First-principles data

Within r2SCAN ΔSCF, an In atom (with a share of the trapped electrons; neighbours O at 2.10, 2.33, 2.44 and 2.46 Å; nearest metal Zn at 2.66 Å; 3.22 Å from the defect) at interstitial H (charge -1; as a hydroxyl; nearest metals In at 2.5 Å, Zn at 2.5 Å, In at 2.9 Å, Zn at 3.0 Å and In at 3.2 Å) in a-In–Ga–Zn–O with cation ratio In:Ga:Zn = 2:2:1 (remark: not checked against measurements; a learned potential made the glass; metals trap two of the electrons, and in HSE06 such forms are almost never as stable as charge +1; includes a lasting rearrangement of the glass; without the cell's charged background, about 0.2 eV higher per unit of positive charge) is found to have a ΔEB(In 3d) with respect to the pristine-film In average of -0.46 eV.
An In atom (with a share of the trapped electrons; neighbours O at 2.12, 2.18, 2.26 and 2.31 Å; nearest metal In at 2.84 Å; 2.08 Å from the defect) at an O vacancy (charge 0; the missing O was bonded to 2 In, 1 Ga and 1 Zn; nearest metals In at 2.0 Å, In at 2.1 Å, Ga at 2.4 Å, Zn at 2.4 Å and In at 3.2 Å) in amorphous InGaZnO₄ (a-InGaZnO₄) was studied in LAK ΔSCF on r2SCAN geometries (remark: not checked against measurements; a learned potential made the glass), where its ΔEB(In 3d) with respect to the pristine-film In average equals -0.41 eV.
Within LAK ΔSCF on r2SCAN geometries, an In atom (with a share of the trapped electrons; neighbours O at 2.12, 2.16, 2.25, 2.25 and 2.26 Å; nearest metal In at 2.82 Å; 2.38 Å from the defect) at an O vacancy holding one H (charge -1; as H on metal; the missing O was bonded to 3 In and 1 Zn; nearest metals Zn at 1.7 Å, In at 2.1 Å, In at 2.4 Å, In at 2.5 Å and In at 3.5 Å) in a-In–Ga–Zn–O with cation ratio In:Ga:Zn = 3:1:2 (remark: not checked against measurements; a learned potential made the glass; it may ionize in a larger cell; metals trap two of the electrons, and in HSE06 such forms are almost never as stable as charge +1; without the cell's charged background, about 0.2 eV higher per unit of positive charge) is found to have a ΔEB(In 3d) with respect to the pristine-film In average of -0.75 eV.
Within r2SCAN ΔSCF, an In atom (neighbours O at 2.14, 2.15, 2.21, 2.24, 2.28 and 2.31 Å; nearest metal Zn at 3.14 Å; 2.59 Å from the defect) at interstitial H (charge +1; as a hydroxyl; nearest metals Zn at 2.5 Å, In at 2.6 Å, In at 2.6 Å, Zn at 2.6 Å and Zn at 2.9 Å) in amorphous In-Zn oxide (In:Zn = 1:1) (remark: not checked against measurements; a learned potential made the glass; includes a lasting rearrangement of the glass; without the cell's charged background, about 0.2 eV higher per unit of positive charge) is found to have a ΔEB(In 3d) with respect to the pristine-film In average of 0.40 eV.
Within HSE06 ΔSCF on r2SCAN geometries, an In atom (with a share of the trapped electrons; neighbours O at 2.15, 2.18, 2.21, 2.22 and 2.25 Å; nearest metal In at 2.89 Å; 2.55 Å from the defect) at interstitial H (charge -1; as a hydroxyl; nearest metals Zn at 2.3 Å, Zn at 2.5 Å, In at 2.5 Å, In at 2.8 Å and Ga at 3.0 Å) in amorphous In-Ga-Zn oxide (In:Ga:Zn = 3:1:1) (remark: not checked against measurements; a learned potential made the glass; metals trap two of the electrons, and in HSE06 such forms are almost never as stable as charge +1; includes a lasting rearrangement of the glass; without the cell's charged background, about 0.2 eV higher per unit of positive charge) is found to have a ΔEB(In 3d) with respect to the pristine-film In average of -0.08 eV.
Within LAK ΔSCF on r2SCAN geometries, an In atom (with a share of the trapped electrons; neighbours O at 2.07, 2.12, 2.17 and 2.50 Å; nearest metal In at 2.89 Å; 1.9 Å from the defect) at an O vacancy holding one H (charge -1; as H on metal; the missing O was bonded to 3 In; nearest metals In at 1.4 Å, In at 1.9 Å, In at 2.3 Å, In at 3.1 Å and In at 3.8 Å) in amorphous In₂O₃ (a-In₂O₃) (remark: not checked against measurements; a learned potential made the glass; metals trap two of the electrons, and in HSE06 such forms are almost never as stable as charge +1; without the cell's charged background, about 0.2 eV higher per unit of positive charge) is found to have a ΔEB(In 3d) with respect to the pristine-film In average of -0.42 eV.
Within r2SCAN ΔSCF, an In atom (neighbours O at 2.09, 2.10, 2.12, 2.15, 2.25 and 2.53 Å; nearest metal Ga at 3.08 Å) in a-In–Ga–Zn–O with cation ratio In:Ga:Zn = 2:1:1 (quenched, defect-free, sample ID 2) (remark: not checked against measurements; a learned potential made the glass) is found to have a ΔEB(In 3d) with respect to the pristine-film In average of 0.04 eV.
Within r2SCAN ΔSCF, an In atom (with a share of the trapped electrons; neighbours O at 2.11, 2.16, 2.25 and 2.41 Å; nearest metal In at 2.87 Å; 3.38 Å from the defect) at interstitial H (charge -1; as a hydroxyl; nearest metals Zn at 2.6 Å, In at 2.8 Å, In at 2.9 Å, In at 3.1 Å and In at 3.1 Å) in a-In–Ga–Zn–O with cation ratio In:Ga:Zn = 5:1:3 (remark: not checked against measurements; a learned potential made the glass; metals trap two of the electrons, and in HSE06 such forms are almost never as stable as charge +1; includes a lasting rearrangement of the glass; without the cell's charged background, about 0.2 eV higher per unit of positive charge) is found to have a ΔEB(In 3d) with respect to the pristine-film In average of -0.23 eV.